First-principles data

O_i near the a-Al2O3/bixbyite In2O3(001) interface, 1.9 Å into the amorphous Al2O3 from interface 2, bonded to 2 Al + 1 In at charge +2, bonded to 4 Al at charge -2 by DFT-r2SCAN (remark: one site in one model; the glass itself may hold the carrier; the defect moves or rebonds away from this site; the same calculation in HSE06 missed its lab check) -> thermodynamic charge transition level ε(0/-2) above the valence-band maximum of bixbyite In2O3 1.64 eV